Computed values

Calculations on GaBAs$_2$ (#26) with PBEsol (remark: doubtful: the gap is so narrow that the bands may be crossed or inverted) yield a calculated VBM–CBM gap of 0.1 eV.

With HSE06, we obtain for CoAuNa$_2$O$_4$ (#6) (pressurized to 2 GPa) a net magnetic moment μ of 0.0 μB/atom.

With HSE06+D3, we obtain for BiS$_2$ (#12) a D$_{calc}$ of 5.482 g/cm^3, an average nearest-neighbour interatomic distance of 2.389 Å, a unit-cell parameter a of 12.13 Å, a lattice constant b of 4.070 Å, a lattice constant c of 7.296 Å and a conventional unit-cell parameter β of 113.3 deg.

Calculations on Ti$_2$Hf$_3$Pb$_5$O$_{15}$ (#160) (pressurized to 15 GPa) with SevenNet-0+D3(BJ) (machine-learned potential) yield a cell volume per atom of 12 Å³ per atom.